Calculations on bromine-modified amorphous HfO₂ in which 3.3 out of 6.7 OH per nm² have been substituted by Br (periodic surface cell, 1.20 nm² in area) with RPBE//r²SCAN+rVV10 (remark: a rebuilt layer, which a real surface needn't reach; one patch of a glass that a learned potential made) yield a vacuum level offset between the modified and unmodified surfaces (modified minus unmodified), referenced to the bulk-like region of the slab of 1.53 eV.
With rev-vdW-DF2//r²SCAN+rVV10, we obtain for the initially clean β-Si₃N₄(101̄0) surface with 2 N replaced by 3 O at each of 3.0 sites per nm² (periodic surface cell, 1.32 nm² in area) (remark: a rebuilt layer, which a real surface needn't reach; this coverage is unstable against its neighbours, or a lower structure was missed) a vacuum level offset between the modified and unmodified surfaces (modified minus unmodified), referenced to the bulk-like region of the slab of -0.22 eV.
With RPBE//r²SCAN+rVV10, we obtain for 4H-SiC(0001), with one H on each top Si atom, after adsorbing 4.1 HCl per nm² (0.98 nm² cell) (remark: a rebuilt layer, which a real surface needn't reach; on the hexagonally stacked one of this polytype's two terraces; r2SCAN+rVV10 missed its lab check on level shifts) a vacuum level offset between the modified and unmodified surfaces (modified minus unmodified), referenced to the bulk-like region of the slab of 0.46 eV.
With r²SCAN+rVV10, we obtain for initially bare ZrO₂(1̄11) (monoclinic phase), 0.8 O/nm² exchanged, 2 Br in for every O out (periodic surface cell, 1.33 nm² in area) a vacuum level offset between the modified and unmodified surfaces (modified minus unmodified), referenced to the bulk-like region of the slab of 0.45 eV.